DFT results

Crystal  Space group  Case  Theory  Remark  Result
reaction chd* → cyclo[CH2CHCHCHCHCH]* + H* on Rh(111) precovered with 1.3 hfac per nm²  -  1.57 nm² cell, chd: 1,3-cyclohexadiene, hfac: hexafluoroacetylacetonate  harmonic transition-state theory on RPBE//rev-vdW-DF2  may be too fast, as any rise to the separated fragments isn't counted  log10 of the forward rate constant in s⁻¹ (200 °C) 10.8; log10 of the forward rate constant in s⁻¹ (300 °C) 11.3; log10 of the forward rate constant in s⁻¹ (400 °C) 11.6
CH3 adsorbed on Al-terminated γ-TiAl(110) precovered with 15.3 Al per nm²  -  periodic surface cell of 1.37 square nanometres  rev-vdW-DF2  -  shortest bond from adsorbate C to surface Al 1.98 Å; C-H bond length within the adsorbate 1.10 Å
amorphous oxide of In and Zn in the atomic ratio 1:5  -  O atom (bonded to 1 In and 3 Zn; 2.62 Å from the defect) (the lower in coupling of 2 such) at an O vacancy with one H 2.7 Å away (charge -1; as H on metal; the missing O was bonded to 4 Zn; the metals nearest to the vacant site are Zn at 1.6 Å, Zn at 1.7 Å, Zn at 1.7 Å, Zn at 2.8 Å and Zn at 3.1 Å)  LAK on r2SCAN geometries  such values missed their lab check; a learned potential made the glass; metals trap two of the electrons, and in HSE06 such forms are almost never as stable as charge +1  quadrupole coupling C_Q of ¹⁷O 0.98 MHz
monoclinic gallium oxide  -  Fe–Li complex (FeGa–LiGa), charge 0, spin 5/2, on the Ga site with 4 O at a mean 1.84 Å and the Ga site with 6 O at a mean 2.00 Å, about C1 symmetry, nucleus: Fe with 6 O at 1.73 to 2.11 Å, part of the defect and with the most spin  HSE06  transition-metal guests' couplings missed their lab check; the orbital term is left out, and may be large  isotropic ⁵⁷Fe hyperfine coupling a -14.8 MHz; axial ⁵⁷Fe hyperfine coupling b (A∥ = a + 2b) -3.35 MHz
amorphous oxide of In and Zn in the atomic ratio 1:3  -  Zn atom (bonded to 4 O; 3.82 Å from the defect) at an O vacancy (charge +2; the missing O was bonded to 1 In and 3 Zn; nearest metals Zn at 2.3 Å, Zn at 2.3 Å, Zn at 2.5 Å, In at 2.5 Å and Zn at 3.1 Å)  r2SCAN  such values missed their lab check; a learned potential made the glass; includes a lasting rearrangement of the glass  quadrupole coupling C_Q of ⁶⁷Zn 23.3 MHz; field-gradient asymmetry η 0.69
amorphous SiO2 surface with 4.1 OH groups per square nanometer  -  reaction O-H* + SiMe2Cl2 → O-SiMe2Cl* + HCl (first ligand exchange), computational cell spanning 1.45 nm^2  r2SCAN+rVV10  one patch of a glass that a learned potential made  highest occupied level of the slab (before the step, relative to vacuum) -8.14 eV; lowest unoccupied level of the slab (before the step, relative to vacuum) -1.94 eV; change in the cell's outward dipole (at the transition state, from the surface before the step) -0.12 e Å
individual Na atom on the (100) surface of Au  -  -  transition-state theory on PBEsol with r2SCAN+rVV10's prefactor  the same calculation in r2SCAN+rVV10 missed its lab check on barriers  rate per path of hopping in the easiest direction (25 °C) 1.6e+09 s⁻¹; rate per path of hopping in the easiest direction (100 °C) 7e+09 s⁻¹; rate per path of hopping in the easiest direction (250 °C) 3.8e+10 s⁻¹; rate per path of hopping in the easiest direction (400 °C) 9.8e+10 s⁻¹
CHOH(a) → COH(a) + H(a) on HfN(100)-Hf/N  -  -  rev-vdW-DF2  not checked against measurements  reaction energy (each species adsorbed separately) 0.38 eV
diamond-cubic Ge  Fd-3m  Nb on Ge's site, neutral, 1 unpaired electron, Nb relaxed off the site, like an interstitial beside a vacancy  HSE06  rough, as its electronic state depends on the k-points  distance from Nb to Ge (the nearest Ge among the neighbors of Nb and of its starting site) 2.52 Å; stretching force constant between Nb and Ge (the nearest Ge among the neighbors of Nb and of its starting site) 8.6 eV/Å²; distance from Nb to Ge (the 2nd nearest Ge among the neighbors of Nb and of its starting site) 2.63 Å; stretching force constant between Nb and Ge (the 2nd nearest Ge among the neighbors of Nb and of its starting site) 4.7 eV/Å²; distance from Nb to Ge (the 3rd to 5th nearest Ge among the neighbors of Nb and of its starting site) 2.64 Å; stretching force constant between Nb and Ge (the 3rd to 5th nearest Ge among the neighbors of Nb and of its starting site) 5.6 eV/Å²
diffusion of the interstitial F along the coincidence interface of Al3Sc(111) with O-terminated α-quartz SiO2(0001)  -  matched at 3:4 surface cells, rotated by 30°, SiO2 strained by 1.7% and 1.7%  r2SCAN  this method missed its lab check; an idealized interface; a lower structure may exist  migration barrier (along [10-1]) 2.09 eV; migration barrier (along [-12-1]) 2.09 eV; migration barrier in the easiest direction minus the bulk's 1.50 eV; migration barrier in the easiest direction minus the bulk's, plus the segregation energy -2.12 eV
amorphous-phase InGaZnO4  -  Zn atom (with a share of the trapped electrons; neighbours O at 1.94, 1.99 and 1.99 Å; nearest metal In at 2.58 Å; 2.2 Å from the defect) at an O vacancy with one H 2.7 Å away (charge -1; as H on metal; the missing O was bonded to 1 In and 3 Zn; the metals nearest to the vacant site are In at 1.4 Å, Zn at 2.2 Å, Zn at 2.4 Å, Zn at 3.0 Å and In at 3.2 Å)  LAK ΔSCF on r2SCAN geometries  not checked against measurements; a learned potential made the glass; metals trap two of the electrons, and in HSE06 such forms are almost never as stable as charge +1; includes a lasting rearrangement of the glass; without the cell's charged background, about 0.2 eV higher per unit of positive charge  core-level Zn 2p binding-energy shift (relative to its element's mean in the defect-free film) -0.65 eV
V(001)/P4mm-KNbO3(001)/V(001) junction in short circuit  -  16 cation planes thick, ending in NbO2 below and KO above, bcc V strained to fit the film, abrupt single-domain model, polarized away from the top interface  LDA on r2SCAN+rVV10 geometries  the same calculation in HSE06 missed its lab check; the electrode is strained by up to 5.8%; sensitive to the k-mesh; carriers spilled into the film in r2SCAN+rVV10, so barriers and fields reflect a pinned band edge, not the interface  electron barrier (interface that the polarization points away from) -0.41 eV; electron barrier (interface that the polarization points toward) -0.26 eV; hole barrier (interface that the polarization points away from) 1.94 eV; hole barrier (interface that the polarization points toward) 1.79 eV
Si dangling bond (Si₂Ge back-bonds) near the interface of HfO2/SiO2 with Si0.75Ge0.25(001) strained to the Si lattice  -  0.4 Å into the Si0.75Ge0.25 from interface 1, the upper (001) face of Si0.75Ge0.25 against SiO2, total charge 0, reaction: Si-H + H′2 → Si-H′ + HH′  r2SCAN+rVV10  one path at one site in one model; the same calculation in HSE06 missed its lab check  reaction energy (final less initial state) 0.35 eV
perovskite phase of GdScO3  -  (110) thin film at a biaxial misfit strain of +2%, Pnma symmetry, a ≤ b in pseudocubic notation, single-domain state at 0 K, mechanically clamped  PBEsol  not checked against measurements  lowest principal static permittivity 21.8; middle principal static permittivity 24.7; highest principal static permittivity 29.7
bare Ir(111)  -  band of the antisymmetric N-C stretch of CH3 bonded to N (mixed with the rock of CH3 bonded to N; the lower in wavenumber of 2 such; one mode per cell) at the reacting site before the step NMe2* + H* → HNMe2 (earlier: HNMe2 dissociates at a bond to H), 1.0 nm² cell  rev-vdW-DF2  such values missed their lab check in r2SCAN+rVV10  harmonic wavenumber 982 cm-1
polar Pca2₁ phase of HfO2 with 6.25 cat.% Er and compensating vacancies on 1.56% of O sites  -  Hf30Er2O63 SQS (one configuration), (001) film strained biaxially by 0%, collective polarization reversal, anions crossing the cation planes, Pbcm-mediated  PBEsol  not checked against measurements  switching barrier 167.7 meV per formula unit; energy of the reversed state relative to the start, with the dopants left in place 2.7 meV per formula unit; spontaneous polarization (half the charge switched along c) 67.1 μC/cm²
zincite (zinc(II) oxide)  -  Tc substituting for Zn, net spin moment: 2 μB for charge +3, 1 μB for charge +2  HSE06  the spin is unsure; such values missed their lab check  relaxation energy (charge +3, from the geometry of charge +2) 0.84 eV; Huang Rhys factor (charge +3, from the geometry of charge +2) 20; effective phonon energy (charge +3, along the +3/+2 configuration coordinate) 36 meV; relaxation energy (charge +2, from the geometry of charge +3) 0.87 eV; Huang Rhys factor (charge +2, from the geometry of charge +3) 21; effective phonon energy (charge +2, along the +3/+2 configuration coordinate) 36 meV
TiTaN2  I41/amd  vacancy-assisted Sn migration, ordered alloy, substitutional on the N site, paired with a N vacancy  optB86b-vdW on r2SCAN geometries  the same calculation in r2SCAN missed its lab check; diffusion in real samples may be far faster  activation energy of diffusion with equilibrium vacancies (against N2) 3.97 eV
Al3Hf  I4/mmm  free-standing 0.94 nm diameter [001] nanowire, D022 structure, 36 atoms per repeat, as Al27Hf9, 300 K, current along the wire  RPBE on rescaled r2SCAN geometries  not checked against measurements; partly reconstructed from the ideal cut; a lower structure may have been missed  ballistic conductance (Fermi level shifted by -0.2 eV) 1.97 G₀; ballistic conductance (Fermi level shifted by -0.1 eV) 2.09 G₀; ballistic conductance (Fermi level shifted by +0.1 eV) 1.08 G₀; ballistic conductance (Fermi level shifted by +0.2 eV) 1.71 G₀
amorphous oxide of In and Zn in the atomic ratio 5:1  -  O atom (neighbours In at 2.05 Å (which has 4 O), In at 2.15 Å (5 O), In at 2.25 Å (5 O), In at 2.38 Å (6 O); 2.63 Å from the defect) at an O vacancy (charge +2; the missing O was bonded to 2 In and 2 Zn; nearest metals Zn at 2.3 Å, In at 2.4 Å, In at 2.4 Å, Zn at 2.7 Å and In at 3.8 Å)  r2SCAN  not checked against measurements; a learned potential made the glass; without the cell's charged background, about 0.2 eV higher per unit of positive charge; with the core hole its sign may differ  initial-state O 1s binding-energy shift (relative to its element's mean in the defect-free film) 0.79 eV; initial-state O 1s binding-energy shift (relative to the same atom without the defect) 0.91 eV
O vacancy in the interfacial region of orthorhombic HfO2(100) on amorphous SiO2  -  in orthorhombic HfO2, 0.3 Å from interface 2, at a mixed 2Hf/1Si coordinated site  HSE06  one site in one model; this method missed its lab check  isotropic Si-29 hyperfine coupling of the atom with the most spin (charge state +1) -577.8 MHz
Ti on Ta's site in a stack of amorphous Ta2O5 between TiN(001) electrodes with 5.2 more O per nm²  -  2.6 Å from the electrode's outer plane at interface 1, at a site bonded to 1 N + 6 O, 8.6×10¹³ per cm²  r2SCAN  one site in one model; only its sign was checked against measurements  shift of the electron barrier (positive if the effective work function rises) 0.16 eV
TaN (tantalum nitride)  P-6m2  brittle cleavage along a (10-10) sheet of V solutes occupying Ta lattice sites, WC structure type, 2.95 V/nm² = 1 per 4 primitive 2D cells, no net cell charge, interplanar spacing at the cut 1.70 Å, terminations N and Ta on the two faces  RPBE on rescaled r2SCAN geometries  not checked against measurements; may be of another magnetic state  change in the rigid work of separation per V atom (from the pure crystal's) -0.71 eV; peak traction (in rigid separation, estimated at r2SCAN's peak opening) 51.7 GPa; relative change in the peak traction (from the pure crystal's, estimated at r2SCAN's peak opening) -6.6 %
AuAl2  Fm-3m  Ge migration by the vacancy mechanism, on Al's site, paired with a vacancy of Al, rich limits set by the pure elements or spontaneous vacancies, ignoring other compounds  PBEsol on r2SCAN geometries  the same calculation in r2SCAN missed its lab check; diffusion in real samples may be far faster  activation energy of diffusion with equilibrium vacancies (Au-rich) 1.97 eV; activation energy of diffusion with equilibrium vacancies (Al-rich) 2.65 eV